[r²SCAN] PaAgSbN [P4/nmm]: Sb 5s electron count per atom (filled states) = 1.5, E_F-referenced center of mass of the occupied Sb 5s partial DOS = -9.77 eV, Sb 5p electron count per atom (filled states) = 3.7, E_F-referenced center of mass of the occupied Sb 5p partial DOS = -2.85 eV, N 2p electron count per atom (filled states) = 3.7, E_F-referenced center of mass of the occupied N 2p partial DOS = -4.40 eV
[r2SCAN+rVV10] Cr₂TaTe₆ [C2/m]: Te 5p electron count per atom (filled states) = 4.3, E_F-referenced center of mass of the occupied Te 5p partial DOS = -2.67 eV